PBEsol+DMFT gives a Cr_Sc center in 2H-ScCuO2 [P63/mmc] (25% Cr doping) a largest lasting moment of a d shell in the paramagnet of 2.971 μB and a largest instantaneous moment of a d shell of 3.101 μB.
PBEsol gives MnHg7S8 [Fmm2] (close pair) a net spin moment of the cell of 9.926 μB, a largest spin moment on one atom of 4.066 μB and an interaction energy of the pair (negative for attraction) of 0.047 eV.
AM05 predicts that a Li_i⁰ center in Y3AlO6 [R-3] (40-atom simulation cell, with respect to the elemental phases) (remark: doubtful: it includes the strain energy of another functional's geometry) has a formation energy of 1.89 eV.
PBEsol predicts that the (110) surface of TiTaWAl [F-43m] (9.0 Å film) has a work function of 4.65 eV.